formula & symmetry & system & functional & remark & energy of substitution [eV] \\
\hline
MoSi2-type AlAu$_{2}$ & I4/mmm & In on the Al site, 1-in-9 replacement & r²SCAN+SOC & doubtful: it includes the strain energy of another functional's geometry & 0.9 \\